Simulation summary

* Sc$_3$Cd$_2$InO$_8$ [No. 8]: PBEsol VRH shear modulus G 34.76 GPa, Hill Young's modulus E$_H$ 96.65 GPa, Poisson's ratio (Voigt–Reuss–Hill average) 0.390
* Y$_3$Pt$_8$Cu [No. 8]: HSE06 D(E) averaged from about 0.4 eV below to about 0.4 eV above E$_F$ 0.431 states/eV per atom